First-principles data

r2SCAN+rVV10 on rescaled rev-vdW-DF2 geometries gives an atomic O overlayer on CoSi(100) with mixed Co/Si termination (O at a coverage of 5.1 × 10¹⁸ atoms m⁻²) (remark: the same calculation in rev-vdW-DF2 missed its lab check on pure metals; the slab may have a lower magnetic state; the clean slab may be magnetic) a mean adsorption energy per O atom, O taken from gaseous H₂O minus H₂, negative if exothermic of -0.35 eV.